Computed values

| Crystal | Symmetry | System | Theory | Remark | Change in the work of rigid separation from the pure host value, per silver atom [eV] | Ideal cleavage strength (rigid separation, estimated at the opening where the r2SCAN stress peaks) [GPa] | Relative change in peak traction compared with the pure crystal, estimated at the r2SCAN peak opening [%] |
|---|---|---|---|---|---|---|---|
| cubic aluminum | Fm-3m, no. 225 | cleavage along a (111) plane doped with Ag at Al sites, Γ_Ag = 3.63 nm⁻² (1 per 4 primitive 2D cells), cell charge q = 0, cleaved between atomic planes spaced by 2.30 Å | PBEsol on rescaled r2SCAN geometries | not checked against measurements | -0.21 | 11.6 | -4.1 |